First-principles data

[r2SCAN-D4//ωB97X-D3(BJ)] dissociative (e,2e) ionization of gas-phase W(PF3)2 to PF3⁺ and neutral W(PF3) (remark: not checked against measurements; a ground state's spin is unsure): thermodynamic energy threshold E_thr at 0 K = 12.84 eV
[B2GP-PLYP-D3(BJ)//ωB97X-D3(BJ)] the gas-phase dissociative electron attachment e⁻ + MgCl(NCO) → Mg(NCO)⁻ + Cl (remark: not checked against measurements): thermodynamic energy threshold E_thr at 0 K = 3.13 eV
[B2GP-PLYP-D3(BJ)//ωB97X-D3(BJ)] gas-phase dissociative ionization e⁻ + Hf(NEt2)3 → Hf(NEt2)2⁺ (rearranged) + NEt2 + 2 e⁻ (remark: not checked against measurements): thermodynamic energy threshold E_thr at 0 K = 9.09 eV
[B2GP-PLYP-D3(BJ)//ωB97X-D3(BJ)] gas-phase ion-pair formation e⁻ + Ru(allyl)I(CO) → RuI(CO)⁻ + allyl⁺ + e⁻ (remark: not checked against measurements): thermodynamic energy threshold E_thr at 0 K = 8.89 eV
[B2GP-PLYP-D3(BJ)//ωB97X-D3(BJ)] gas-phase ion-pair formation e⁻ + MoCp(CO)2(NO) → Mo(CO)2(NO)⁺ + Cp⁻ + e⁻ (remark: not checked against measurements): thermodynamic energy threshold E_thr at 0 K = 10.25 eV
[ωB97M-V//ωB97X-D3(BJ)] the gas-phase dissociative ionization e⁻ + CuBr → Cu + Br⁺ + 2 e⁻ (remark: not checked against measurements; includes a large, rough spin-orbit shift): thermodynamic energy threshold E_thr at 0 K = 14.97 eV
[B2GP-PLYP-D3(BJ)//ωB97X-D3(BJ)] dissociative ionization of gaseous Se(SH) by electron impact yielding Se⁺ + SH + 2 e⁻ (remark: not checked against measurements): thermodynamic energy threshold E_thr at 0 K = 12.26 eV
[r2SCAN-D4//ωB97X-D3(BJ)] the gas-phase dissociative electron attachment e⁻ + GeMe3(NH2) → GeMe3 + NH2⁻ (remark: not checked against measurements): thermodynamic energy threshold E_thr at 0 K = 3.02 eV